Computed values

[r²SCAN] Ra2IBrF2 in P4mm: r2SCAN-calculated gap in the absence of spin-orbit effects = 5.08 eV
[r²SCAN] CaPaO2N in I4/mcm: r2SCAN-calculated gap in the absence of spin-orbit effects = 2.02 eV
[r²SCAN] PtGa8O8 in Fm-3m: r2SCAN-calculated gap in the absence of spin-orbit effects = 2.21 eV
[r²SCAN] MgSnO3 in I4/mcm: r2SCAN-calculated gap in the absence of spin-orbit effects = 2.42 eV; vs experiment: MgSnO3 (phase not stated): optical gap = 3.38 eV (film, direct allowed, spray-deposited from 1:1 Mg:Sn solution, annealed at 500 C, Tauc plot)
[r²SCAN] BaMo2TeO9 in P21: r2SCAN-calculated gap in the absence of spin-orbit effects = 3.14 eV
[r²SCAN] C8H8ClNO2 in P2_1: r2SCAN-calculated gap in the absence of spin-orbit effects = 2.65 eV
[r²SCAN] KPt2Te3 in R-3m: r2SCAN-calculated gap in the absence of spin-orbit effects = 0.56 eV
[r²SCAN] K3PS3 in P213: r2SCAN-calculated gap in the absence of spin-orbit effects = 2.95 eV